metathesis reaction GeH2Cl2 + AlH3 → GeH3Cl + AlH2Cl in the gas phase | ωB97X-D3(BJ) | r(Ge–H) for the bond formed in the first product 1.53 Å | Mayer bond index for the Ge-H bond formed in the first product 0.95 | Hirshfeld atomic charge of germanium in product 1 0.33 e | Al–Cl internuclear separation for the new bond in the second-listed product 2.10 Å | Mayer bond order of the second product's new aluminum–chlorine bond 1.18 | Hirshfeld (stockholder) charge on the second product's Al atom 0.52 e